First-principles data

crystal, symmetry, system, method, result, measured
SrPbZrRuO6, I-4, -, PBEsol, unit cell dimension a 5.649 angstrom; c 8.095 angstrom; density ρ 7.498 g/cm3; ⟨dNN⟩ 2.114 angstrom, -
SnMgTe2, P-6m2, at a pressure of 1 GPa, rev-vdW-DF2, unit cell dimension a 4.481 angstrom; c 17.41 angstrom; density ρ 4.369 g/cm3; ⟨dNN⟩ 2.817 angstrom; shortest Mg–neighbor distance in the first coordination shell 2.680 angstrom; distance from magnesium to the furthest atom in its first coordination sphere 2.912 angstrom, -
NbTaV2O8, Pm, +1% (001) biaxial strain, PBE, unit cell dimension a 4.774 angstrom; unit cell dimension b 3.065 angstrom; c 9.362 angstrom; density ρ 6.106 g/cm3; ⟨dNN⟩ 1.932 angstrom; shortest Ta–neighbor distance in the first coordination shell 1.893 angstrom, -
wurtzite gallium(III) antimonide, -, +1.2% (0001) biaxial strain, PBEsol, unit cell dimension a 4.359 angstrom; c 7.060 angstrom; density ρ 5.473 g/cm3; ⟨dNN⟩ 2.658 angstrom; shortest Sb–neighbor distance in the first coordination shell 2.658 angstrom; distance from antimony to the furthest atom in its first coordination sphere 2.664 angstrom, "unstrained GaSb (cubic, F-43m): density 5.61 g/cm³"